Computed values

## YAuO [P4/nmm], Zr dopant on an Y site, 1 in 8
DFT-PBEsol results
substitutional energy: 0.60 eV

## YHfTiRh3 [I4/mmm]
SCAN+rVV10 results
remark: doubtful: it includes the strain energy of another functional's geometry
ΔH_f: -0.96 eV atom⁻¹

## Ru7B3 [P6_3mc], Pt dopant on a Ru site (site 1 of 3), 1 in 28
DFT-HSE06 results
density of states within about 0.4 eV of the Fermi energy: 0.577 states/eV per atom

## Y2Ir3GaSi4 [P-4m2], neutral Ga-on-Ir antisite (5-fold site), 30-atom cell, from the pure elements
PET-OMat-S (machine-learned potential) results
E_form: 1.59 eV

## zincblende ZnO, Pd dopant on a Zn site, 1 in 16
r2SCAN+rVV10 results
calculated widest gap in the density of states around E_F: 0.811 eV
expt.: undoped ZnO (zinc blende, F-43m): band gap = 3.27 eV

## Rb4IrO4 [C2/m], (010) surface, 9.7 Å film
DFT-HSE06 results
remark: doubtful: two programs disagree under PBEsol
largest atomic spin magnetic moment: 1.431 μB

## CaTlBr3 [P2_1/m], two-dimensional crystal, 1 layer
DFT-r2SCAN results
harmonic average of the effective mass of holes over crystal directions: 8.677 m0

## RhAg2F8 [C2/m]
DFT (LDA) results
density of states within about 0.4 eV of the Fermi energy: 0.699 states/eV per atom
spin polarization near the Fermi level: -23.33 %
largest atomic spin magnetic moment: 0.762 μB

## LiCrBr4, neutral Cr vacancy in a sheet, 36-atom cell
optPBE-vdW results
net spin magnetization integrated over the cell: 12 μB
largest atomic spin magnetic moment: 2.900 μB

## SrTa2V2O11 [Cm], Re dopant on a Ta site (site 2 of 2), 1 in 4
N12 results
remark: doubtful: the moment doesn't fit the electron count, so bands are partly filled on this k-mesh
net spin magnetization integrated over the cell: 1.5 μB
largest atomic spin magnetic moment: 0.851 μB

## Cr3Si-type Mo3Pt
MS-PBEl results
density of states within about 0.4 eV of the Fermi energy: 1.003 states/eV per atom

## TaMo2N3 (10-10) [P-31m], 4.3 Å film
DFT-HSE06 results
density of states within about 0.2 eV of the Fermi energy: 0.354 states/eV per atom

## Y2PbTe4 [C2/m]
DFT-PBEsol results
cell length a: 16.59 Å
lattice constant b: 4.352 Å
c lattice constant: 7.522 Å
mass per unit volume: 6.050 g/cc
average nearest-neighbor distance ⟨d_NN⟩: 3.048 Å
angle β between the conventional lattice vectors a and c: 115.2 degrees

## Hf5VRu4 [P4/mmm], (110) surface, 4.5 Å film
DFT-PBEsol results
remark: not the ground state; doubtful
γ_surf: 2.21 J m⁻²

## BaPt3As [Cmcm]
DFT-r2SCAN results
density of states within about 0.2 eV of the Fermi energy: 0.478 states/eV per atom

## Ta3S4 [P63/m], Se substituting for S (6-fold site), 1 in 16
WC results
density of states within about 0.4 eV of the Fermi energy: 0.400 states/eV per atom

## YMnC2 [P6_3/mmc]
PET-OMat-S (machine-learned potential) results
mean atomic volume: 11.7 Å3/atom

## NpAs [Fm-3m], (001) surface, 14.3 Å film
DFT-PBEsol results
density of states within about 0.2 eV of the Fermi energy: 3.696 states/eV per atom
spin polarization near the Fermi level: 94.03 %
largest atomic spin magnetic moment: 3.403 μB

## TiV5Pd2 [P-4m2], Mo substituting for Ti, 1 in 4
DFT-HSE06 results
substitutional energy: 0.84 eV

## GaAl4PAs4 [Cm]
DFT-r2SCAN results
cell length a: 6.898 Å
lattice constant b: 19.92 Å
c lattice constant: 3.983 Å

## InGa4BP6 [P3m1], neutral Ga-on-In antisite defect, 48-atom cell, from the pure elements
r2SCAN+rVV10 results
E_form: -0.74 eV

## Y2FeAl4Ga2 [I4/mmm]
DFT-PBEsol results
ΔH_f: -0.48 eV atom⁻¹

## Au2AgZn (110) [P4/mmm], 6.3 Å film
BEEF-vdW results
remark: doubtful
work function: 4.66 eV

## InSb3S2Te4 [P1], two-dimensional crystal, 1 layer
vdW-DF results
electron band mass: 0.51 m0